Simulation summary

[r2SCAN+rVV10] NaSH (sodium hydrogen sulfide) in P4mm, no. 99: magnetic moment = 0.00 μB per atom
[r²SCAN] InCuY in P-62m, no. 189: magnetic moment = 0.00 μB per atom
[r²SCAN] Ta2InS4 in Pmm2, no. 25: magnetic moment = 0.00 μB per atom
[r²SCAN] BaGe2As2 in P4_2mc, no. 105: magnetic moment = 0.00 μB per atom